Computed values

Calculations on ZrHfTi2O8 in Pm with PW91 (remark: doubtful: it includes the strain energy of another functional's geometry) yield an E_mix (ref. ZrTi3O8 and ZrHf3O8, both Pm) of 4.923 meV atom⁻¹.